First-principles data

Crystal  Space group  System  Method  Remark  CBM depth below vacuum [eV]
RbBrF2  R-3m  (11-20) surface, 9.1 Å film  r²SCAN  -  3.0
AcFI2  -  sheet  r2SCAN+D4  -  3.1
HfNH (110) surface  F-43m  8.7 Å film  GGA-PBEsol  -  2.9
Na2PdCl6 (sodium hexachloropalladate)  -  atomically thin sheet  OFR2  -  5.8
CeLi3Sb2 (10-10) surface  P-3m1  7.9 Å film  r²SCAN  -  3.2
ordered PbS0.8Se0.2 (100) surface  I4/m  9.4 Å film  HSE  -  3.2
AlGa3BAs5 (010) surface  Cm  7.7 Å film  r²SCAN  -  4.2
Cs2TiBr5I  I4mm  (100) surface, 11.5 Å film  HSE  -  4.3
CdPb2S3 (100) surface  Imm2  10.6 Å film  SCAN+rVV10  -  4.2
HgS (mercuric sulfide)  P42/mnm  (100) face, 14.3 Å film  HSE  -  5.0
AgBaAsTe3 (110) surface  P21/m  11.6 Å film  TM  -  3.2
ScLa3O6 (010) surface  Amm2  4.7 Å film  r²SCAN  -  2.4
K3VO4  I-42m  (100) surface, 5.6 Å film  r²SCAN  -  0.5
ordered Hf0.5Ti0.5NiSi (11-20) surface  R3m  7.9 Å film  GGA-PBEsol  -  4.0
Sn2CdO2Br2  -  atomically thin sheet  HSE12s  -  3.2
PtSn2S4Se2  -  atomically thin sheet  r2SCAN+SOC  doubtful  4.9